Calculated properties

La2Au2Ga in P4/mbm, (100) surface, 7.9 Å film by r2SCAN+SOC (remark: doubtful) => density of states N(E) averaged over approximately EF ± 0.2 eV 0.845 states/eV per atom
RuCu2Al3 (101) in P4/mmm, 14.2 Å thick layer by DFT-LDA => density of states N(E) averaged over approximately EF ± 0.2 eV 0.336 states/eV per atom
Au4Ag3 (001) in Immm, 10.0 Å thick layer by HSE06 hybrid DFT => density of states N(E) averaged over approximately EF ± 0.2 eV 0.257 states/eV per atom
Mn3Pt2Ni5 (110) in Pmmm, 8.4 Å thick layer by r2SCAN meta-GGA => density of states N(E) averaged over approximately EF ± 0.2 eV 0.631 states/eV per atom, spin polarisation near the Fermi level -54.43 %, maximum site-projected spin moment 4.041 Bohr magnetons
ZrTiAs in I4/mmm by r2SCAN+SOC => density of states N(E) averaged over approximately EF ± 0.2 eV 0.496 states/eV per atom
HoNi2B2C in I4/mmm by HSE06 hybrid DFT => density of states N(E) averaged over approximately EF ± 0.2 eV 0.290 states/eV per atom, spin polarisation near the Fermi level 21.01 %, maximum site-projected spin moment 3.999 Bohr magnetons
SrCa2Al in P4mm by DFT (PBEsol) => density of states N(E) averaged over approximately EF ± 0.2 eV 0.842 states/eV per atom, mean Fermi velocity ⟨vF⟩ 3.422 10⁵ m/s
BaLa5Sb6 (010) in C2/m, 13.9 Å thick layer by HSE06 hybrid DFT => density of states N(E) averaged over approximately EF ± 0.2 eV 0.295 states/eV per atom
Mg6RhAg in I4/mmm, (100) surface, 4.6 Å film by HSE06 hybrid DFT => density of states N(E) averaged over approximately EF ± 0.2 eV 0.541 states/eV per atom
LuZnSn2 (100) in P4/nmm, 8.5 Å thick layer by r2SCAN+SOC => density of states N(E) averaged over approximately EF ± 0.2 eV 0.461 states/eV per atom
NbPt2 in I4/mmm, (110) surface, 4.8 Å film by HSE06 hybrid DFT => density of states N(E) averaged over approximately EF ± 0.2 eV 0.541 states/eV per atom
HfZrVS6 in R3, sheet, 1 layer by rMS-RPBEl => density of states N(E) averaged over approximately EF ± 0.2 eV 0.342 states/eV per atom, spin polarisation near the Fermi level 98.41 %, maximum site-projected spin moment 1.174 Bohr magnetons
Ti2Rh in I4/mmm, (110) surface, 10.7 Å film by r2SCAN meta-GGA => density of states N(E) averaged over approximately EF ± 0.2 eV 0.936 states/eV per atom
TiPdAl (10-10) in P6_3/mmc, 15.4 Å thick layer by DFT (PBEsol) => density of states N(E) averaged over approximately EF ± 0.2 eV 0.875 states/eV per atom
TaNbC in P3m1, (11-20) surface, 7.8 Å film by MS-B86bl => density of states N(E) averaged over approximately EF ± 0.2 eV 0.578 states/eV per atom
Ca2Pd6Si in R-3m, (0001) surface, 10.1 Å film by mBEEF => density of states N(E) averaged over approximately EF ± 0.2 eV 0.295 states/eV per atom
Zr4AlC2Sb (11-20) in P-6m2, 6.7 Å thick layer by DFT-LDA => density of states N(E) averaged over approximately EF ± 0.2 eV 0.659 states/eV per atom
FeCo6Ni2 (110) in Immm, 9.3 Å thick layer by DFT-LDA => density of states N(E) averaged over approximately EF ± 0.2 eV 1.273 states/eV per atom, maximum site-projected spin moment 2.735 Bohr magnetons
V2W7 in P-3m1 by HSE06 hybrid DFT => density of states N(E) averaged over approximately EF ± 0.2 eV 0.339 states/eV per atom
YRhPdIn (110) in F-43m, 9.4 Å thick layer by BLYP => density of states N(E) averaged over approximately EF ± 0.2 eV 0.532 states/eV per atom
AlSb (010) in Cm, 6.4 Å thick layer by HSE06 hybrid DFT (remark: doubtful) => density of states N(E) averaged over approximately EF ± 0.2 eV 0.176 states/eV per atom
MgMo4Ir5 in P4/mmm, (110) surface, 7.8 Å film by r2SCAN+SOC (remark: doubtful) => density of states N(E) averaged over approximately EF ± 0.2 eV 0.832 states/eV per atom
Mn2Co3Ge (10-10) in P-3m1, 3.5 Å thick layer by HSE06 hybrid DFT => density of states N(E) averaged over approximately EF ± 0.2 eV 0.312 states/eV per atom, spin polarisation near the Fermi level 5.26 %, maximum site-projected spin moment 4.113 Bohr magnetons
Sr2MgZn, (110)-oriented slab, ca. 14 Å thick, in the ordered crystal's own setting by DFT (PBEsol) => density of states N(E) averaged over approximately EF ± 0.2 eV 0.830 states/eV per atom
BaAuNiSn2 in P4/nmm, (100) surface, 4.7 Å film by r2SCAN meta-GGA (remark: doubtful) => density of states N(E) averaged over approximately EF ± 0.2 eV 0.422 states/eV per atom
Sn2Se3 in R-3m, sheet, 2 layers by r2SCAN meta-GGA => density of states N(E) averaged over approximately EF ± 0.2 eV 0.341 states/eV per atom
Ru2Ir2CuAl3 (11-20) in R-3m, 4.2 Å thick layer by HSE06 hybrid DFT => density of states N(E) averaged over approximately EF ± 0.2 eV 0.725 states/eV per atom
ZrTaW2C4 (010) in P2_1/m, 7.8 Å thick layer by HSE06 hybrid DFT => density of states N(E) averaged over approximately EF ± 0.2 eV 0.280 states/eV per atom
Mn4GaAl5 (100) in C2/m, 17.7 Å thick layer by AM05 => density of states N(E) averaged over approximately EF ± 0.2 eV 0.747 states/eV per atom, spin polarisation near the Fermi level -21.88 %, maximum site-projected spin moment 3.692 Bohr magnetons
CuSn2 (311) in Fm-3m, 9.6 Å thick layer by r2SCAN meta-GGA => density of states N(E) averaged over approximately EF ± 0.2 eV 0.418 states/eV per atom
Cr2Mn, (0001) film, about 12 Å thick ({111} on the underlying cubic axes), with W for the outermost Cr by DFT-LDA => density of states N(E) averaged over approximately EF ± 0.2 eV 1.374 states/eV per atom, spin polarisation near the Fermi level 10.93 %, maximum site-projected spin moment 0.503 Bohr magnetons
Rh4Ni5, (100)-oriented slab, ~8 Å thick ({110} of the parent cubic lattice), outermost Ni replaced by Fe by HSE06 hybrid DFT => density of states N(E) averaged over approximately EF ± 0.2 eV 0.309 states/eV per atom, spin polarisation near the Fermi level -32.46 %, maximum site-projected spin moment 3.581 Bohr magnetons